Simulation summary

Compound; Case; Functional; Remark; r‡(Hf–N) for the reacting atoms [angstrom]; r‡(N–Ru) for the reacting atoms [angstrom]
bare Ru(0001) surface; "reaction Hf(NMe2)4 → Hf(NMe2)3* + NMe2* (Hf(NMe2)4 = tetrakis(dimethylamido)hafnium) at a full inhibitor layer of benzaldehyde (bound by benzaldehyde → C7H5O* + ½ H2; 2.5 per nm²), A = 1.57 nm² per cell"; r2SCAN+rVV10; "an unconfirmed saddle; the inhibitors move aside, over an unknown barrier"; 2.33; 2.75